Computed values

- AlZr4C3 in P6_3/mmc, germanium dissolved at low concentration: r²SCAN C-site substitutional solution enthalpy of Ge 1.18 eV, enthalpy of solution of Ge substituting for C at the solubility limit 2.52 eV, change in supercell volume on replacing one carbon atom with germanium 13.2 Å3